Calculated properties

MgInSiN3 (P21) by r²SCAN => volume 12.2 Å³/atom
Y2AgIn2 (P21/m) by r²SCAN => volume 25.5 Å³/atom
CoGe<sub>2</sub>Se<sub>6</sub> (C2/m) by r2SCAN+rVV10 => largest atomic moment 0.30 μB, magnetisation 0.00 T, lead of parallel spins over the best other order -9.8 meV per magnetic atom
potassium ferrite (P31c), (21-30) facet by r²SCAN (remark: perhaps lowered by a distortion) => surface energy 0.68 J/m2
MnLaF<sub>6</sub> (Pnma) by r2SCAN+U => volume 13.3 Å³/atom
AlSi<sub>4</sub>C<sub>4</sub>N (P3m1), compare: mixture by DFT-LDA => computed band gap in LDA 1.48 eV
RuTi<sub>2</sub>O<sub>6</sub> (P2<sub>1</sub>/c) by r²SCAN => density 5.17 g/cm³, energy above competing phases 16 meV/atom, cohesive energy 6.23 eV/atom, states at Fermi level 0.17 per eV per atom
Zr3Rh2In3 (P-62m) by r2SCAN+DMFT at 600 K with a fixed double counting => magnetic ions' share of the states at the poorer edge of the gap by DMFT, taken as 0 if there is no gap or a wide band sets it 0.00 %
Pa<sub>2</sub>GeS (P4/mmm) by the RPA on the bulk modulus (on r2SCAN's orbitals) => bulk modulus by the RPA 136 GPa
MgAl<sub>2</sub>C<sub>4</sub>N<sub>8</sub> (R-3m) by HSE => computed least direct gap 3.35 eV
InCd<sub>2</sub>AgS<sub>4</sub> (Pmn2<sub>1</sub>) by r2SCAN+rVV10 => bulk modulus 62 GPa
Au<sub>6</sub>Ti (P2<sub>1</sub>/m) by r²SCAN => volume 17.2 Å³/atom